Simulation summary

* substitutionally Nb-doped MgZnO2 (Pmc21, 6.25% of Zn sites, 1.3×10²¹ cm⁻³), ordered alloy, periodic array of neutral dopants, at the undoped r2SCAN lattice, site symmetry m: r2SCAN meta-GGA (remark: not checked against measurements) mean nearest-neighbor distance of Nb 2.066 Å, shortest nearest-neighbor distance of Nb 2.026 Å, longest nearest-neighbor distance of Nb 2.185 Å, displacement of Nb from the lattice site 0.33 Å, magnetic moment per dopant 2.02 μB, mean nearest-neighbor distance of the replaced atom in the undoped host 1.982 Å